DFT results

[HSE] Ca2Pt4AuSn3 (P-4m2, tetragonal), neutral Ca_Sn defect (5-fold site), supercell size: 30 atoms, reference: pure elements (remark: doubtful: it includes the strain energy of another functional's geometry): defect formation energy = 0.75 eV
[GGA-PBEsol] Ba4LaSn3O12 (Im-3m, cubic), neutral Ar_i defect, supercell size: 40 atoms, reference: pure elements: defect formation energy = 4.47 eV
[HSE] CuCo3Ni2S8 (R3m, rhombohedral), neutral V_Ni defect (6-fold site), supercell size: 28 atoms, reference: pure elements (remark: doubtful: it includes the strain energy of another functional's geometry): defect formation energy = 4.09 eV
[r²SCAN] Sr2BiNbO6 (R3), neutral O interstitial, 30-atom cell, from the pure elements: defect formation energy = 0.33 eV
[r²SCAN] Mg4NiAu2 (R-3m, rhombohedral), neutral Au_Ni defect, supercell size: 28 atoms, reference: pure elements: defect formation energy = -0.95 eV
[r²SCAN-L] Ca3MnNiO6 (R-3c), neutral Mn-on-Ni antisite, 44-atom cell, from the pure elements (remark: not the ground state; doubtful: it includes the strain energy of another functional's geometry): defect formation energy = -1.33 eV
[PET-OMat-S (machine-learned potential)] ZrTiSi2Se2 (P4mm, tetragonal), neutral Si_Se defect (4-fold site), supercell size: 24 atoms, reference: pure elements: defect formation energy = 1.82 eV
[GGA-PBEsol] Zr2Ti2NbN5 (R3m, rhombohedral), neutral Nb_Zr defect (site 2 of 2), supercell size: 40 atoms, reference: pure elements: defect formation energy = 1.25 eV